Simulation summary

## Ga2MgS2Se2 (C2)
GGA-PBEsol results
average nearest-neighbor distance at the 4-coordinate Mg site: 2.520 angstrom

## Ti2BiLaO6 (P4/mmm), P = 8 GPa
GGA-PBEsol results
a: 3.858 angstrom
c: 7.822 angstrom
theoretical density: 7.696 g/cm^3
mean nearest-neighbour (NN) spacing: 2.089 angstrom
shortest Ti–X distance (X in the first shell): 1.933 angstrom
longest Ti–neighbour distance in the first coordination sphere: 1.971 angstrom

## ZrTiO4 (P2/c), -2.4% biaxial strain in the (001) plane
rigid-ion Morse (force field) results
atomic volume: 12.7 Å^3/atom

## Pb4TeSe3 (Pm-3m), uniaxial [111] strain of -1.2%
GGA-PBEsol results
remark: without LO-TO splitting
top zone-centre optical mode: 107 cm^-1

## Ga2In2SSe3 (P3m1), P = 2 GPa
GW (G0W0@PBE) results
computed energy gap: 1.37 eV

## Co11HfY (Imm2), shear strain of +2.25% between the [001] and [010] directions
GGA-PBEsol results
net spin moment: 1.12 μB/atom

## CrGaP (P-62m), with the lattice vectors of TiCrP
GGA-PBEsol results
mean nearest-neighbour (NN) spacing: 2.383 angstrom
average nearest-neighbor distance at the 11-coordinate Ga site: 2.622 angstrom

## B2 RuTi (Pm-3m)
RPBE results
electronic density of states near the Fermi level (within about 0.2 eV): 0.267 states/eV per atom
Fermi velocity averaged over the Fermi surface: 6.372 10⁵ m/s